First-principles data

SOGGA run on CaF2 (space group P-62m, no. 189), neutral Ca-site vacancy (V_Ca) (site 1 of 2), F-rich case, periodic cell with 27 atoms finished: formation energy = 2.08 eV
OFR2 run on Mg3Rh3Bi (space group R-3m), neutral Bi vacancy, 28-atom cell finished: density of states within about 0.4 eV of the Fermi level = 0.316 states/eV per atom
DFT (LDA) run on CuIn3(110) slab (space group P2_1/m, no. 11), 3.5 Å thick film (remark: doubtful: it includes the strain energy of another functional's geometry) finished: surface energy = 0.76 J/m2
r2SCAN+rVV10 run on MnPdNiGa(100) slab (space group I-4m2, no. 119), 9.5 Å thick film finished: surface energy = 1.96 J/m2